Calculated properties

- tetragonal ScHfSb (space group P4/nmm), neutral Ar interstitial (Arᵢ), vs. pure elements, 24 atoms/cell: TM (remark: doubtful: it includes the strain energy of another functional's geometry) defect formation energy 4.75 eV
- trigonal TaSn₃S₇Se (space group P3m1), neutral Se on the Sn site (Se_Sn) (site 3 of 3), vs. pure elements, 36 atoms/cell: rVV10 defect formation energy 1.97 eV
- Ga4AlSb5 (space group Cm), neutral Ga-on-Sb antisite (site 5 of 5), 30-atom cell, from the pure elements: PET-OMat-S (machine-learned potential) defect formation energy 1.18 eV
- cubic Cs₂NaAsBr₆ (space group Fm3̄m), neutral interstitial Na (Naᵢ), vs. pure elements, 30 atoms/cell: PBEsol+D3(BJ) (remark: doubtful: it includes the strain energy of another functional's geometry) defect formation energy -0.69 eV
- tetragonal NbRhCoGa (space group I4̄m2), neutral missing Ga atom (v_Ga), vs. pure elements, 32 atoms/cell: MACE-MPA-0 (machine-learned potential) defect formation energy 2.33 eV
- HfRu3C (space group Pm-3m), neutral Hf-on-Ru antisite, 40-atom cell, from the pure elements: r2SCAN meta-GGA defect formation energy 1.18 eV
- tetragonal Zr₂NiAl₈ (space group P4/mmm), neutral Zr on the Al site (Zr_Al) (site 2 of 3), vs. pure elements, 44 atoms/cell: r2SCAN+rVV10 defect formation energy 0.45 eV
- ZrNiSi (space group Imm2), neutral Zr interstitial, 24-atom cell, from the pure elements: r2SCAN meta-GGA defect formation energy 4.38 eV
- monoclinic Hf₃ZrC₂N₂ (space group C2/m), neutral missing C atom (v_C), vs. pure elements, 32 atoms/cell: HSE06 hybrid DFT (remark: doubtful: it includes the strain energy of another functional's geometry) defect formation energy 1.95 eV
- rhombohedral Y₂Sc₂GaN₅ (space group R3̄m), neutral interstitial Sc (Scᵢ), vs. pure elements, 30 atoms/cell: TM (remark: doubtful: it includes the strain energy of another functional's geometry) defect formation energy 1.81 eV
- rhombohedral Pt₅Cu₃ (space group R3̄m), neutral missing Pt atom (v_Pt) (site 1 of 3), supercell of 32 atoms, under copper-rich conditions: r2SCAN meta-GGA (remark: doubtful) defect formation energy 1.29 eV
- rhombohedral Ba₃Ti₄O₉ (space group R3̄m), neutral missing Ti atom (v_Ti) (site 1 of 2), vs. pure elements, 32 atoms/cell: r2SCAN+rVV10 defect formation energy 2.44 eV
- Ta4FeCo (space group I422), neutral H interstitial, 24-atom cell, from the pure elements: MACE-MPA-0 (machine-learned potential) defect formation energy -0.27 eV
- monoclinic Al₂V₂O₇ (space group C2/c), neutral missing vanadium atom (Va_V), vs. pure elements, 44 atoms/cell: r2SCAN meta-GGA (remark: doubtful: it includes the strain energy of another functional's geometry) defect formation energy 6.44 eV
- orthorhombic KLiCu₂Cl₄ (space group I222), neutral missing Cl atom (v_Cl), vs. pure elements, 32 atoms/cell: HSE06 hybrid DFT defect formation energy 4.06 eV
- Sn6Ge7Si3 (space group Pm), neutral Ge-on-Sn antisite (site 3 of 6), 32-atom cell, from the pure elements: r2SCAN meta-GGA defect formation energy -0.31 eV
- tetragonal Ni₅Cu₂Ga (space group I4/mmm), neutral missing Ga atom (v_Ga), vs. pure elements, 32 atoms/cell: PET-OMat-S (machine-learned potential) defect formation energy 2.96 eV
- monoclinic CoRuP₂ (space group P2₁/m), neutral P on the Co site (P_Co), vs. pure elements, 32 atoms/cell: SevenNet-l3i5 (machine-learned potential) (remark: doubtful: it relaxed to a cell whose proportions differ from the given one's by over 8%) defect formation energy 1.97 eV
- tetragonal Al₂CO (space group P4̄m2), neutral missing C atom (v_C), vs. pure elements, 32 atoms/cell: MS1 defect formation energy 2.61 eV
- trigonal Zr₅TiN₆ (space group P3̄m1), neutral missing N atom (v_N) (site 2 of 3), vs. pure elements, 36 atoms/cell: DFT (PBEsol) defect formation energy 2.98 eV
- tetragonal Ru₂Ni₃CuAl₆ (space group P4mm), neutral Ni on the Cu site (Ni_Cu), vs. pure elements, 48 atoms/cell: r2SCAN+rVV10 defect formation energy -0.75 eV
- Ti4Pd5Zn (space group P4/mmm), neutral Ti vacancy (site 2 of 2), 40-atom cell, from the pure elements: r2SCAN+SOC (remark: doubtful: it includes the strain energy of another functional's geometry) defect formation energy 1.78 eV
- monoclinic SrAuBiSe₃ (space group P2₁/m), neutral missing Bi atom (v_Bi), vs. pure elements, 24 atoms/cell: DFT (PBEsol) defect formation energy 2.53 eV
- tetragonal TiTe (space group I4₁md), neutral N interstitial (Nᵢ), supercell of 36 atoms, under titanium-rich conditions: PET-OMat-S (machine-learned potential) defect formation energy -0.48 eV